DFT results

CuPd<sub>14</sub>Te (Amm2) / r²SCAN / net magnetic moment μ 0.16 μB per atom
Ru<sub>2</sub>SnZr (P4/mmm) / r²SCAN / L* (CIELAB colour) 75 / a* coordinate in CIELAB color space 0.00 / CIELAB b* 0.00 / chroma (C*<sub>ab</sub>) 0.00
BaF<sub>6</sub>Hf (Cmme) / r²SCAN / average net Bader charge per Ba atom 1.77 e / average net Bader charge per Hf atom 2.94 e / average net Bader charge per F atom -0.78 e
CuAu3Al (Cmcm) / r²SCAN / formation energy -0.23 eV/atom